{"formula": "NaScAg2Cl6", "sg": "R3", "case": "+1.5% biaxial strain in the (0001) plane", "xc": "r2SCAN", "lowest zone-center optical phonon frequency (negative if imaginary) [cm-1]": 31.81, "one-third of the trace of the high-frequency dielectric tensor": 3.401, "direction-averaged n(0)": 1.844, "linear birefringence (e-ray index minus o-ray index)": -0.053}
{"formula": "SrAg5", "sg": "No. 216", "xc": "PET-OMat-S (machine-learned potential)", "remark": "without LO-TO splitting", "top zone-centre optical mode [cm-1]": 202}
{"formula": "ZrTi2Te6", "sg": "No. 162", "xc": "rVV10", "volume per atom [Å3/atom]": 29}
{"formula": "Co2NiSn4", "sg": "No. 166", "xc": "r2SCAN", "E_f [eV per atom]": 0.0}
{"formula": "trigonal elemental selenium", "case": "[1-100] axis strained uniaxially by +0.75%", "xc": "optB88-vdW", "remark": "doubtful: it relaxed to a cell whose proportions differ from the given one's by over 8%", "E_strained − E_unstrained [meV atom⁻¹]": 0.071, "uniaxial stress (tension positive) [GPa]": 0.120}
{"formula": "CaAuAg", "sg": "Imma", "case": "on the lattice of CaRhAg", "xc": "PBEsol", "near-Fermi-level density of states (DOS, window half-width ≈ 0.2 eV) [states/eV per atom]": 0.551, "direction-averaged ω_p [eV]": 4.952, "direction-averaged resistivity scaling figure of merit (ρ_0λ) [10⁻¹⁶ Ω m²]": 11.88}
{"formula": "Co4Pt", "sg": "No. 87", "xc": "PBEsol", "near-Fermi-level density of states (DOS, window half-width ≈ 0.4 eV) [states/eV per atom]": 1.150, "spin polarization near the Fermi level [%]": -54.17, "maximum local spin moment [μB]": 1.705}
{"formula": "RhPdO2 delafossite", "case": "[11-20] axis strained uniaxially by -1%", "xc": "r2SCAN", "remark": "without LO-TO splitting", "top zone-centre optical mode [cm-1]": 676, "measured": "unstrained RhPdO2 (delafossite, R-3m): highest zone-centre phonon = 664 cm⁻¹ (A1g, highest of Raman-active modes only, Raman scattering)"}
{"formula": "InGaNSb", "sg": "No. 31", "xc": "PBEsol", "E_f [eV per atom]": -0.1}
{"formula": "Zr3S2Se2Te2", "sg": "C2/m", "xc": "r2SCAN+D3(BJ)-ATM", "volume per atom [Å3/atom]": 27}
{"formula": "PdPt5Cu2", "sg": "No. 139", "xc": "r2SCAN+SOC", "E_f [eV per atom]": -0.1}
{"formula": "zinc-blende GeC", "sg": "F-43m", "xc": "PET-OMat-S (machine-learned potential)", "mean κ_lat (T = 300 K) [W/m·K]": 222.2, "isotopically pure lattice thermal conductivity κ_pure at room temperature, averaged over x, y and z [W/m·K]": 773.8}
{"formula": "Sn2CGe", "sg": "P63mc", "xc": "HSEsol", "calculated band gap [eV]": 0.0}
{"formula": "ZnAt2", "sg": "No. 137", "xc": "PET-MAD-S 1.6+D3(BJ) (machine-learned potential)", "remark": "without LO-TO splitting", "top zone-centre optical mode [cm-1]": 228}
{"formula": "Sn3MgO4", "sg": "No. 38", "case": "+4.5% [010]/[100] shear strain", "xc": "r2SCAN+rVV10", "E_strained − E_unstrained [meV atom⁻¹]": 10.04, "stress in shear [GPa]": 4.186}
{"formula": "SrHfF6", "sg": "No. 225", "case": "initial symmetry R-3", "xc": "LDA", "remark": "doubtful: it includes the strain energy of another functional's geometry", "E_f [eV per atom]": -4.1}